Calculated properties

ScNb2B4 (space group Immm), (010) surface, 6.7 Å film by HSE06 hybrid DFT -> calculated electronic band gap 0.00 eV
ordered Ge0.25Si0.75(110) surface (space group I-42d), 11.6 Å film with H-terminated surfaces by LAK -> calculated electronic band gap 1.56 eV